| formula | system | functional | remark | result |
|---|---|---|---|---|
| hydroxylated (1̄11) surface of monoclinic ZrO₂ with 4.5 bridging OH groups per nm² | F atom (in ClF; bonded to Cl) of reacted ClF3 (split into ClF (on O) and 2 × F (on Zr)), θ = 0.75 nm⁻² | r2SCAN ΔSCF on r2SCAN+rVV10 geometries | not checked against measurements; other products may be lower | core-level F 1s binding-energy shift (relative to F bonded to Cl in gaseous ClF3, a mean over 3 such atoms) -5.10 eV; initial-state part of the F 1s shift (relative to F bonded to Cl in gaseous ClF3, a mean over 3 such atoms) -3.03 eV; final-state (screening) part of the F 1s shift (relative to F bonded to Cl in gaseous ClF3, a mean over 3 such atoms) -2.07 eV |
| dimer-reconstructed Si₀.₅Ge₀.₅(100) bearing OH on Si and H on Ge in all dimers, in an alternating left-right pattern along the row | F atom (in F4S, which has no bond to the surface; bonded to S; one of 2 alike) of reacted SF6 (split into F4S (with no bond to the surface) and 2 × F (on Si)), θ = 0.82 nm⁻² | r2SCAN ΔSCF on r2SCAN+rVV10 geometries | not checked against measurements; one random arrangement of the alloy; other products may be lower; less sure, as electrons probably drifted into a level that the hole pulls down | core-level F 1s binding-energy shift (relative to F bonded to S in gaseous SF6) -2.02 eV; final-state (screening) part of the F 1s shift (relative to F bonded to S in gaseous SF6) -2.13 eV |
| hydroxylated β-Ga2O3(010), with 5.8 terminal OH and 5.8 bridging OH per nm² | F atom (in F5W; bonded to W; accepting an H bond from O; one of 4 alike) of the adsorbed product of the step O-H* + WF6 → O-WF5* + HF, coverage 0.73 per nm² | r2SCAN ΔSCF on r2SCAN+rVV10 geometries | not checked against measurements; the product may have lower forms | core-level F 1s binding-energy shift (relative to F bonded to W in gaseous WF6) -2.37 eV; initial-state part of the F 1s shift (relative to F bonded to W in gaseous WF6) -1.27 eV; final-state (screening) part of the F 1s shift (relative to F bonded to W in gaseous WF6) -1.10 eV |
| hydroxylated m-HfO₂(1̄11) slab with 2.3 singly coordinated and 2.3 bridge-bonded OH groups per nm² of surface | F atom (bonded to Ta; accepting an H bond from O; one of 3 alike) of intact adsorbed TaF5, θ = 0.76 nm⁻² | HSE06 ΔSCF on r2SCAN+rVV10 geometries | not checked against measurements; partly dissociated, with a bond stretched by over 18%; a bond of the surface opens | core-level F 1s binding-energy shift (relative to F bonded to Ta in gaseous TaF5, a mean over 5 such atoms) -3.02 eV |